DFT results

| Compound | Space group | Functional | Result |
|---|---|---|---|
| Hf4AuZn3 | Pmm2, no. 25 | r2SCAN meta-GGA | calculated fundamental gap including spin–orbit effects 0.00 eV |
| LaY2In6 | P6/mmm, no. 191 | r2SCAN meta-GGA | La 5d orbital occupancy per atom 2.4; EF-referenced center of mass of the occupied La 5d partial DOS -1.96 eV; La 4f orbital occupancy per atom 0.1; EF-referenced center of mass of the occupied La 4f partial DOS -1.37 eV; Y 4d orbital occupancy per atom 2.1; EF-referenced center of mass of the occupied Y 4d partial DOS -1.92 eV |
| CrMoSe2S2 | P-6m2 | r2SCAN+rVV10 | electron effective mass mn* (density of states) 3.7 m_0; 300 K effective density of conduction-band states NC 1.8e+20 cm⁻³; splitting between the lowest CB and the next like-spin CB 0.00 eV; effective mass of a hole (m*h) 0.93 m_0; m*_DOS,h 0.95 m_0; hole effective density of states (Nv) at room temperature 2.3e+19 cm⁻³ |
| Sr2SnSe4 | Ama2, no. 40 | r2SCAN+rVV10 shifted to the HSE06 gap | na(589 nm) 2.61; refractive index along the b axis at 589 nm 2.57; nc(589 nm) 2.67 |
| BaMgAgSn2 | I-4m2, no. 119 | r2SCAN meta-GGA | interband part of Im ε(ω) at a photon energy of 3 eV 13; interband part of Im ε(ω) at a photon energy of 5 eV 5.9 |
| TiTaAl | Pnma, no. 62 | r2SCAN meta-GGA | magnitude of e²qQ/h at the Ta site 512 MHz; highest nuclear quadrupole resonance frequency of tantalum 108 MHz; principal EFG component Vzz at the Al site 1.53 ×10²¹ V/m²; quadrupole asymmetry parameter for aluminum 0.43; magnitude of e²qQ/h at the Al site 5.42 MHz; highest nuclear quadrupole resonance frequency of aluminum 1.57 MHz |
| Li2IrSi3 | P63/mmc, no. 194 | r2SCAN meta-GGA | plasma frequency ωp 4.13 eV; vF,rms 6.14 ×10⁵ m/s; ρ0λ product 18.2 ×10⁻¹⁶ Ω m²; minimum plasma frequency 3.91 eV; Drude plasma energy (maximum over directions) 4.53 eV; electrical resistivity times electron mean free path (ρ·λ) for transport along the best axis 16.1 ×10⁻¹⁶ Ω m² |
| Pd5Si3 | C2/c, no. 15 | r2SCAN meta-GGA | Pd 4d orbital occupancy per atom 9.3; EF-referenced center of mass of the occupied Pd 4d partial DOS -3.94 eV; Si 3p orbital occupancy per atom 2.7; EF-referenced center of mass of the occupied Si 3p partial DOS -4.44 eV |
| Ca2YNbO6 | P21/c, no. 14 | r2SCAN + SOC | r2SCAN gap with SOC 3.96 eV |
| AgAu6Ga2 | Amm2 | r2SCAN meta-GGA | interband ε2 averaged over 800–2500 nm 54 |
| Ca2ZnSn | P21/m | r2SCAN meta-GGA | bulk modulus B 39 GPa |
| InMo6Se4S4 | P1 | r2SCAN meta-GGA | plasma frequency ωp 1.20 eV; vF,rms 1.46 ×10⁵ m/s; ρ0λ product 53.4 ×10⁻¹⁶ Ω m²; minimum plasma frequency 1.01 eV; Drude plasma energy (maximum over directions) 1.41 eV; electrical resistivity times electron mean free path (ρ·λ) for transport along the best axis 40.4 ×10⁻¹⁶ Ω m² |
| Ca3Pd3Ga8 | C2/m, no. 12 | r2SCAN meta-GGA | reflectivity for light of wavelength 450 nm 57 %; reflectivity for light of wavelength 550 nm 61 %; reflectivity for light of wavelength 633 nm 63 %; reflectivity for light of wavelength 650 nm 63 % |
| Sc2Pd6B | R-3m, no. 166 | r2SCAN meta-GGA | reflectivity for light of wavelength 450 nm 58 %; reflectivity for light of wavelength 550 nm 59 %; reflectivity for light of wavelength 633 nm 55 %; reflectivity for light of wavelength 650 nm 54 % |
| Y3Mg3RhIr2 | P-62m, no. 189 | r2SCAN meta-GGA | volume-specific absorption cross-section σ_abs/V of a small sphere in H₂O (400–700 nm) 15 μm²/μm³; volume-specific absorption cross-section σ_abs/V of a small sphere in H₂O (700–1350 nm) 4.3 μm²/μm³ |
| AuTi3S6 | R-3 | r2SCAN meta-GGA | N(EF) 0.35 per eV per atom |
| Tl6MoO12 | R-3, no. 148 | r2SCAN meta-GGA | electron effective mass mn* (density of states) 0.19 m_0; 300 K effective density of conduction-band states NC 2e+18 cm⁻³; E_CB2 − E_CB1 1.99 eV; effective mass of a hole (m*h) 6.4 m_0; m*_DOS,h 12 m_0; hole effective density of states (Nv) at room temperature 1.1e+21 cm⁻³ |
| Sr2Pt3InSn4 | P-4m2, no. 115 | r2SCAN meta-GGA | resistivity × MFP, worst axis 25.8 ×10⁻¹⁶ Ω m² |
| CaMg2Sb2 | P-3m1, no. 164 | GW (G0W0@r2SCAN) | calculated minimum direct energy gap 2.50 eV; VBM quasiparticle weight Z 0.78; CBM quasiparticle weight Z 0.78; calculated fundamental gap including spin–orbit effects 1.68 eV; calculated SOC-corrected minimum direct gap 2.34 eV |
| Nb3Co6Si2 | Im-3m, no. 229 | r2SCAN meta-GGA | net spin moment 0.25 μB per atom |
| RbRuF5 | C2/c, no. 15 | r2SCAN meta-GGA | hole effective mass along [001] 3.4 m_0 |
| Eu3As2S8 | R-3c, no. 167 | r2SCAN+rVV10 | net spin moment 0.00 μB per atom |
| Ca2MgIn6 | P6/mmm, no. 191 | r2SCAN meta-GGA | unscreened intraband plasma energy 5.94 eV; smallest principal Drude plasma energy ħω_p 5.48 eV; lowest plasmon energy ħω_pl 11.46 eV; negative of the ratio of the real to the imaginary part of the permittivity at 633 nm 0.76; solar-weighted absorptance of an optically thick sample 24 %; visible light transmittance of a 10 nm film 21 % |
| MnU2O2Se3 | I4/mmm | r2SCAN meta-GGA | Mn-site μ_spin magnitude (incl. SOC) 4.24 Bohr magnetons; U-site μ_spin magnitude (incl. SOC) 1.74 Bohr magnetons; total ms (with SOC) 8.73 μB per formula unit |